DFT results

ωB97M-V//ωB97X-D3(BJ) run on the gas-phase dissociative electron attachment e⁻ + As(NMe2) → As⁻ + NMe2 (remark: not checked against measurements; a ground state's spin is unsure) finished: thermochemical reaction threshold ΔE(0 K) = 1.40 eV
r2SCAN+rVV10//rev-vdW-DF2 run on the sublimation Cu(OAc)(s) → Cu(OAc)(g), chain structure, space group P21/m, 4 formula units per primitive cell (remark: the same calculation in rev-vdW-DF2 missed its lab check on differences between like compounds; a free molecule has an imaginary mode) finished: static-lattice sublimation energy = 301.7 kJ mol⁻¹, enthalpy of sublimation at 298 K = 294.2 kJ mol⁻¹
rev-vdW-DF2 run on a vacancy of Se beside a vacancy of Se in the same plane in free-standing monolayer SnSe (puckered) (remark: an unsure charge correction; such values missed their lab check) finished: trap level Et − Ev (+2/+1) = 0.06 eV, trap depth Ec − Et (+2/+1) = 0.95 eV, (+2/+1) transition level referenced to vacuum = -4.48 eV, trap level Et − Ev (0/-2) = 0.87 eV, trap depth Ec − Et (0/-2) = 0.15 eV, (0/-2) transition level referenced to vacuum = -3.67 eV
LAK on r2SCAN geometries run on amorphous multicomponent oxide with In, Ga and Zn cations in a mole ratio of 1:2:1, H atom (neighbours Ga at 1.60 Å (which has 4 O); nearest O at 2.57 and 2.58 Å) at interstitial H (charge -1; as H on metal; nearest metals Ga at 1.6 Å, Ga at 2.4 Å, Ga at 2.7 Å, Ga at 2.8 Å and Zn at 3.4 Å) (remark: such values missed their lab check, which had only other elements; a learned potential made the glass; usually not the lowest form at this charge) finished: quadrupolar coupling C_Q(²H) = 0.067 MHz, quadrupole asymmetry parameter η = 0.11
r2SCAN run on amorphous InGaZnO4 of low density (5.24 g/cm³), In atom (bonded to 4 O; 3.17 Å from the defect) at an O vacancy holding one H (charge -1; as H on metal; the missing O was bonded to 1 In, 2 Ga and 1 Zn; nearest metals Zn at 1.6 Å, In at 2.0 Å, Ga at 2.3 Å, In at 3.2 Å and Ga at 3.4 Å) (remark: such values missed their lab check, which had only other elements; a learned potential made the glass; it may ionize in a larger cell; metals trap two of the electrons, and in HSE06 such forms are almost never as stable as charge +1) finished: C_Q (e²qQ/h) of ¹¹⁵In = 244 MHz, quadrupole asymmetry parameter η = 0.38
transition-state theory on optB88-vdW//r2SCAN+rVV10 run on bare Co(0001) slab, reaction [C2H3O2]* + MoO2Cl2 → Cl* + [C2H3O2]MoO2Cl* at a full inhibitor layer of acetic acid (bound by AcOH → C2H3O2* + ½ H2; 6.8 per nm²), 1.47 nm² surface unit cell, gas-phase pressure of 10 Pa (remark: not checked against measurements; no saddle was found; the adsorbed precursor is ionized, so this holds only at about one per cell; the product can fall back, so it assumes a further step that takes 1 s; the products lie above the transition state; with estimated vibrations) finished: log10 of the site-normalised net rate (s⁻¹) at 250 °C, parallel reactions not considered = -11.2, log10 of the site-normalised net rate (s⁻¹) at 400 °C, parallel reactions not considered = -11.7, log10 of the site-normalised net rate (s⁻¹) at 550 °C, parallel reactions not considered = -12.0
r2SCAN+rVV10 run on vacuum-separated HfO2 (100) slab containing 6 cation planes and constructed from the antipolar orthorhombic structure (space group Pbca), reference cell for hkl: 10.0 × 5.2 × 5.0 Å, O → NH substitutions per face: 1 per 26 Å² (remark: not checked against measurements; sensitive to the arrangement of H; the k-mesh can miss a band edge) finished: average bulk-based EA of the two surfaces = 2.20 eV
optB88-vdW//r2SCAN+rVV10 run on bare TiN(100) surface, reaction Ru(dmbd)(CO)3 → Ru(dmbd)(CO)2* + CO* (Ru(dmbd)(CO)3 = tricarbonyl(2,3-dimethylbutadiene)ruthenium) at a full inhibitor layer of acetic acid (bound by AcOH → C2H3O2* + ½ H2; 5.6 per nm²), supercell area of 1.78 nm² (remark: not checked against measurements; from a constrained structure, not a true saddle) finished: apparent barrier (transition state vs. separated reactants) = 2.80 eV, ΔETS = ETS(with inhibitor) − ETS(without inhibitor), best site on each surface = 3.64 eV
PBE0-D3(BJ)//ωB97X-D3(BJ) run on gaseous IrF3, name: iridium trifluoride (remark: the singlet is spin-contaminated, so the true gap is probably about twice this) finished: electronic energy of the singlet state with respect to the triplet state = 0.36 eV
HSE06 run on HfZrO4 (HZO) (Pc), Ti–H complex (Ti_Hf–H_i), chemically ordered alloy, most stable configuration at every charge state (remark: the supercell may bias an open shell's anisotropy; not checked against measurements) finished: ΔE^f (q = 0, hydrostatic, ΔV/V0 = -1.5%) = -10 meV, ΔE^f (q = 0, hydrostatic, ΔV/V0 = +1.5%) = 0 meV, formation energy at -2% (001) biaxial strain relative to the unstrained crystal, q = 0 = -78 meV, formation energy at +2% (001) biaxial strain relative to the unstrained crystal, q = 0 = 7 meV, change in defect formation energy at -1% strain under uniaxial stress along [100], charge state 0 = -9 meV, change in defect formation energy at +1% strain under uniaxial stress along [100], charge state 0 = 5 meV
B2GP-PLYP-D3(BJ)//ωB97X-D3(BJ) run on gas-phase dissociative electron attachment e⁻ + MoCp2Me → MoCp2 + CH3⁻ (remark: not checked against measurements) finished: thermochemical reaction threshold ΔE(0 K) = 1.95 eV
ωB97M-V/C-PCM//B3LYP-D4 run on the aqueous cleavage of the Si-O bond of SiF3-OSi(OH)2F (a cluster model of SiO2) by OH⁻, 3 further explicit waters, etchant at 1 mol/L, associative path (remark: this method missed its lab check) finished: Gibbs energy of the fourth transition state relative to the separated reactants (Si-O breaks and 3 H transfers, 25 °C) = -25.1 kJ/mol, ΔG of the product complex vs. separated reactants (25 °C) = -94.5 kJ mol⁻¹
harmonic transition-state theory on r2SCAN+rVV10//rev-vdW-DF2 run on reaction Rh(Me-amd)* → Rh* + Me-amd* on Si-terminated MnP-type RhSi(011) (axes b < a < c), Me-amd: N,N'-dimethylacetamidinate (remark: the same calculation in rev-vdW-DF2 missed its lab check on barriers) finished: 200 °C forward rate constant, log10(k/s⁻¹) = 4.4, 300 °C forward rate constant, log10(k/s⁻¹) = 5.8, 400 °C forward rate constant, log10(k/s⁻¹) = 6.7, log₁₀(k_−1/s⁻¹), reverse step, per site with θ = 1 for each reacting adsorbate, T = 300 °C = 9.1
optB88-vdW on rev-vdW-DF2 geometries run on unmodified molybdenum (110), ordered monolayer of the carboxylic acid C13H10O2 (R-COOH → RCOO* + ½ H2, R = biphenyl-4-yl), 4.77 molecules/nm², 2 per cell (remark: not checked against measurements) finished: per-molecule reaction energy ΔEr (from the uncoated surface and gaseous reactant, ΔEr < 0 favorable) = -3.17 eV
HSE06 run on beta-silicon nitride (P63/m), C–vacancy complex (C_Si–V_N), charge -2, spin 1/2, on the N site with 3 Si at a mean 1.74 Å, about C1 symmetry, nucleus: Si with 4 N at 1.72 to 1.77 Å, 3.05 Å from the atom with the most spin finished: N↑ − N↓ in the atom's Voronoi cell = 0.020 electrons, integrated s spin density inside the atomic PAW sphere = 0.003 electrons, Np↑ − Np↓ in the atom's PAW sphere = 0.006 electrons, Nd↑ − Nd↓ in the atom's PAW sphere = 0.004 electrons
LDA on r2SCAN geometries run on Ta (tantalum) (Im-3m), slip along [001] on the (110) plane (remark: not checked against measurements) finished: unstable SFE with out-of-plane relaxation only = 1713 mJ/m²
RPBE//rev-vdW-DF2 run on NH2* dissociation into NH* and H* on the Si-terminated (112) surface of tetragonal MoSi2 with 9.7 preadsorbed N atoms per nm², A = 1.24 nm² (remark: the layer has a lower arrangement that the search missed; the barrier may be too high, as the path starts above the reactants' lowest state; the surface itself rearranges; may include a further rebuilding of the surface; the barrier may be too low, as DFT didn't follow the whole path) finished: change in transition-state energy from the clean surface, with both energies relative to the gas = 0.10 eV
PBEsol on HSE06 geometries run on 4H-silicon carbide (P63mc), B–B complex (B_C–B_C), 4H polytype, charge -1, spin 1/2, on the quasi-cubic site of C and the quasi-cubic site of C, about Cs symmetry, nucleus: Si with 3 C at 1.89 to 1.90 Å and 1 B at 1.92 Å, 1.92 Å from the atom with the most spin, mean of 2 alike (remark: the isotropic part lacks core polarization) finished: isotropic hyperfine constant a(²⁹Si) = 9.55 MHz, ²⁹Si anisotropic hyperfine parameter b (with A∥ = a + 2b) = 0.22 MHz
optB88-vdW//rev-vdW-DF2 run on Ru(CH3C(O)CC(CH3)O)(acac)2 adsorbed on Al-terminated RuAl(100), acac: acetylacetonate (remark: the same calculation in rev-vdW-DF2 missed its lab check; close to its periodic image, so may depend on the cell's size) finished: formation energy w.r.t. Ru(s) + CH4(g) + H2O(g) + H2(g) = 10.18 eV
r2SCAN+rVV10//rev-vdW-DF2 run on the reaction Al(CH3)* → Al* + CH3* on Al/Ni-terminated NiAl(110) (remark: this method puts whole depositions too far uphill) finished: reaction energy relative to isolated adsorbed species, without coadsorbate interactions = 1.33 eV
PBE0-D3(BJ)//ωB97X-D3(BJ) run on Al(CF3)⁻ formation by electron attachment to gas-phase AlH(CF3) with loss of a neutral hydrogen atom (remark: not checked against measurements) finished: thermochemical reaction threshold ΔE(0 K) = 1.15 eV
ωB97M-V/C-PCM//B3LYP-D4 run on the aqueous cleavage of the Si-Cl bond of SiCl3-Cl by water (helped by HF), 3 further explicit waters, etchant at 1 mol/L, associative path (remark: this method missed its lab check) finished: overall free-energy barrier ΔG‡ (25 °C, largest climb from the reactants or any earlier minimum) = 63.4 kJ mol⁻¹, log10 of the reaction rate per bond in 1/s from the Eyring equation at 25 °C with 1 M etchant = 1.7
DD-RSH-CAM run on bixbyite In2O3 (Ia-3), C on In's site, on the 24d site with 6 O neighbours at a mean 2.19 Å finished: minimum C–O interatomic distance in charge state +1 = 1.26 Å, magnitude of the C displacement from its lattice site for defect charge +1 = 1.21 Å
r2SCAN+rVV10 run on GaN(10-10), initially unterminated, after 2.0 N/nm² were exchanged for 3 Cl each, cell area 0.99 nm² (remark: from a provisional projection) finished: mean Cl-Ga ICOHP for added Cl bonded to 1 Ga = -7.34 eV, ⟨ICOBI⟩(Cl–Ga), added Cl, CN_Ga = 1 = 0.93